DFT results

## Ru at the Σ17 (410)[001] symmetric tilt grain boundary in fcc Cu, substituting for Cu, 3.79 solute atoms per nm²
DFT-r2SCAN results
remark: the functionals differ on the solute's moment
magnetic moment at the Ru solute site: 1.42 μ_B